TaTi3Si4 in Pmmm
functional: DFT (PBE)
remark: doubtful: it includes the strain energy of another functional's geometry
formation energy: -0.44 eV/atom